DFT results

crystal	symmetry	case	experimental value	functional	remark	result
ordered SrSnSe1.5S0.5	Cm	-	-	PBEsol	-	cell volume per atom 27.8 Å³/atom
ordered CuInSe1.5S0.5	C2	-	CuInSe1.5S0.5 (alloy, I-42d): band gap 1.0 eV (film, spray pyrolysis)	HSE06	-	calculated E_gap 0.95 eV
La2Y2Hf3	Amm2	-	-	r2SCAN	-	cell volume per atom 28.7 Å³/atom
gamma-lithium orthothiophosphate	-	neutral P antisite on the S site (PS) (site 1 of 3), cell size N_atoms = 32	-	PBE0	doubtful	calculated maximum gap around the Fermi energy 2.404 eV
ScMnPt2 (100) surface	I4/mmm	6.1 Å slab	-	r2SCAN	-	calculated E_gap 0.00 eV
ordered NaAl0.5Ga0.5PH	Cm	-	-	PBEsol+D3	doubtful: it includes the strain energy of another functional's geometry	ΔHf -0.47 eV atom⁻¹
Sc3Ru3BP2 (10-10) surface	P-62m	11.3 Å slab	-	r2SCAN	-	surface energy σ 2.18 J m-2
In2HgTe2	P-1	neutral Te interstitial, 30-atom cell, from the pure elements	-	HSE06	doubtful: it includes the strain energy of another functional's geometry	formation energy E_f 0.35 eV
Hf3Zr3FeSn2	P-62m	-	-	HSE06	-	ΔHf -0.24 eV atom⁻¹
TaSiP	-	(100) surface slab, thickness: approx. 8 Å, indexing: ordered cell, substitution: Nb for outermost Ta	-	HSE06	-	DOS near EF (about ±0.2 eV) 0.281 states/eV per atom
La3Rh2In3	P-62m	-	-	HSE06	-	ΔHf -0.77 eV atom⁻¹
LaRh2P2	P4/nmm	neutral Rh vacancy (5-fold site), 40-atom cell, from the pure elements	-	SevenNet-0 (machine-learned potential)	-	formation energy E_f 1.51 eV
Hf2Rh2Au (100) surface	P4/mbm	3.7 Å slab	-	r2SCAN	-	surface energy σ 1.84 J m-2
InSiS3	P-31m	freestanding sheet, 1 ML	-	LDA	-	E_vac − E_CBM 4.48 eV
CaPd2GeSi	I4mm	-	-	r2SCAN	-	ΔHf -0.78 eV atom⁻¹
Zn2SiF8	C2/m	O incorporated on the F sublattice (OF) (2-fold site), substitution level 1/24	-	PBEsol	-	net magnetic moment of the simulation cell (spin only) 1 μB; largest on-site spin moment 0.709 μB
MnPd2Ga	-	(100) film, about 8 Å thick ({110} on the underlying tetragonal axes), with Al for the outermost Ga	-	PBEsol	-	calculated E_gap 0.00 eV
gadolinium(III) oxide	-	(11-20) surface slab, ≈7 Å thick, Gd → La substitution at the outermost Gd sites	-	PBEsol	-	average nearest-neighbor distance 2.262 angstrom; z_max − z_min of the atomic positions 5.836 angstrom; minimum distance d_min from a substitution site to any atom in the rest of the slab 2.199 angstrom
HfCoSn	P-62c	neutral Sn antisite on the Co site (SnCo) (10-fold site), cell size N_atoms = 36	-	HSE06	-	DOS near EF (about ±0.4 eV) 0.238 states/eV per atom
Y2Pd5Si2	P4/mmm	neutral vacancy on the Si sublattice (VSi), cell size N_atoms = 36	-	HSE06	-	DOS near EF (about ±0.4 eV) 0.284 states/eV per atom
Sc5Co (100) surface	C2/m	5.1 Å slab	-	HSEsol	-	calculated E_gap 0.00 eV
Sc6Zn4CdSi	Cmmm	-	-	r2SCAN	-	average distance d_avg from Cd to the 8 nearest atoms 2.953 angstrom
A15 Ti3Au	-	Pd incorporated on the Au sublattice (PdAu), substitution level 1/16	-	vdW-DF2	-	DOS near EF (about ±0.4 eV) 1.312 states/eV per atom
Ag2SiTe3	Cm	-	-	r2SCAN	-	lattice parameter along the a axis 7.762 angstrom; unit-cell parameter b 13.09 angstrom; c-axis lattice parameter 4.350 angstrom; mass per unit volume 5.683 g cm⁻³; average nearest-neighbor distance 2.610 angstrom; average distance d_avg from Te to the 4 nearest atoms 2.711 angstrom